Formula, Symmetry, Theory, Remark, Elastic Debye temperature [K]
tetragonal Cd2Mg2CsAs3, "P4mm, tetragonal", PET-MAD-S 1.6+D3(BJ) (machine-learned potential), -, 227.6
La4BiSbSe2, P2/m, GGA-PBEsol, -, 232.4
trigonal GaInLu2C2O2, "P3m1, trigonal", GGA-PBEsol, -, 423.3
tetragonal In3LiP2Te2, "P-4m2, tetragonal", GGA-PBEsol, -, 196.7
triclinic In6PAs2Sb3, "P1, triclinic", PET-MAD-S 1.6 (machine-learned potential), -, 215.6
monoclinic Nb2Zr2B3, "C2/m, monoclinic", GGA-PBEsol, -, 517.4
orthorhombic V3C2, "Cmcm, orthorhombic", GGA-PBEsol, -, 840.6
Pt2P, P4/mmm, MACE-MPA-0 (machine-learned potential), -, 201.2
Ca2CoO3, C2/m, PET-OMat-S (machine-learned potential), not the ground state, 539.8
trigonal Zn3STe2, "P3m1, trigonal", GAM, -, 228.9
rhombohedral Co3Fe3Mn2Hf4, "R-3m, rhombohedral", MACE-MPA-0 (machine-learned potential), -, 334.0
rhombohedral Sc2ZnO, "R-3m, rhombohedral", DFT-LDA, -, 490.8